First-principles data

According to PET-OMat-S+D3(BJ) (machine-learned potential), Ga substituting for As (site 1 of 2) in monoclinic As2Se3 (P21/c) (1 in 16) has a ΔE_sub of -0.36 eV.

At the DFT-PBEsol level, a Lu-on-Sr substitution (Lu_Sr) in Sr2Cu3O5 (Cmmm) (sublattice concentration 1/8) shows a ΔE_sub of -1.84 eV.

According to DFT-PBEsol, a P-on-O substitution (P_O) in Ba2Y2Ge2O (I4/mmm) (sublattice concentration 1/5) has a ΔE_sub of 4.62 eV.

At the SG4 level, a Si-on-Sb substitution (Si_Sb) (7-fold site) in Ba2SrSn2Sb4 (C2/m) (sublattice concentration 1/16) (remark: doubtful: it includes the strain energy of another functional's geometry) shows a ΔE_sub of 0.53 eV.

According to DFT-HSE06, Cl substituting for S in Cu2ZnAsS4 (I-42m) (1 in 16) (remark: doubtful: the cells may differ in a second way, such as a distortion that only some of them made, so their differences needn't come from the stated change) has a ΔE_sub of -1.57 eV.

At the DFT-r2SCAN level, a Ni-on-Nb substitution (Ni_Nb) in NbS (P3m1) (sublattice concentration 1/18) shows a ΔE_sub of 0.79 eV.

According to PET-OMat-S (machine-learned potential), a W-on-Nb substitution (W_Nb) in β-W-type Nb3In (sublattice concentration 1/24) has a ΔE_sub of 0.50 eV.

According to PET-OMat-S (machine-learned potential), a Lu-on-Mg substitution (Lu_Mg) (site 2 of 2) in MgBiO3 (R3) (sublattice concentration 1/8) has a ΔE_sub of -3.26 eV.

At the DFT-PBEsol level, a Lu-on-Y substitution (Lu_Y) (next to 3 S, 1 Se and 2 Si) in Y4SiSeS2 (P2/m) (sublattice concentration 1/16) shows a ΔE_sub of 0.31 eV.

At the DFT-r2SCAN level, a Ru-on-Cu substitution (Ru_Cu) in L12 AuCu3 (Pm-3m) (sublattice concentration 1/24) (remark: doubtful) shows a ΔE_sub of 1.24 eV.

According to DFT-r2SCAN, a C-on-N substitution (C_N) (site 5 of 6) in Hf3Zr2TaN6 (P3m1) (sublattice concentration 1/24) has a ΔE_sub of 1.08 eV.

At the DFT-PBEsol level, a Pt-on-Ru substitution (Pt_Ru) in RuAl5 (I4/mcm) (sublattice concentration 1/8) shows a ΔE_sub of -1.01 eV.

According to rev-vdW-DF2, Si substituting for C in Ni3C (R-3c) (1 in 8) (remark: doubtful: it includes the strain energy of another functional's geometry) has a ΔE_sub of 0.55 eV.

According to DFT-r2SCAN, a Cr-on-W substitution (Cr_W) in zeta-Fe2N-type W2C (sublattice concentration 1/16) has a ΔE_sub of 0.25 eV.

According to TM, a Zn-on-In substitution (Zn_In) in Ni2AuIn2 (P4/mbm) (sublattice concentration 1/12) (remark: doubtful: it includes the strain energy of another functional's geometry) has a ΔE_sub of 0.42 eV.

According to DFT (LDA), a Cd-on-Sn substitution (Cd_Sn) in Cu4ZnSn (F-43m) (sublattice concentration 1/4) (remark: doubtful: it includes the strain energy of another functional's geometry) has a ΔE_sub of 0.43 eV.